formula & symmetry & case & functional & result \\
\hline
AlBrI2 & Cm & neutral Br vacancy, 36-atom cell & LDA & net spin moment of the cell 1 μB; largest spin moment on one atom 0.714 μB \\
BaSrCa4O6 & C2/m & - & PBEsol & energy of mixing from SrCa2O3 and BaCa2O3 in the P-3m1 structure 8.005 meV/atom \\
As1 Cd2 Mg2 Te7 Zn4 & No. 8 & middle dopant–dopant configuration & MACE-MPA-0 (machine-learned potential) & interaction energy of the pair (negative for attraction) 0.351 eV \\
Au1 Co7 Fe2 Ti2 & No. 6 & two widely spaced dopants & PET-OMat-S (machine-learned potential) & interaction energy of the pair (negative for attraction) -0.070 eV \\